Compound	Case	Theory	Remark	Direct multiphonon capture cross-section at 300 K (electron capture at charge 0) [cm²]
diamond cubic Si	indium–vacancy pair, total spin moment of 1 μB in the 0 charge state and 2 μB in the -1 charge state	r²SCAN + one-dimensional multiphonon theory with HSE06 coupling	it has rearranged away from the named sites; the spin is unsure; other routes probably dominate; such values missed their lab check badly, and real capture can be far faster	4.9e-21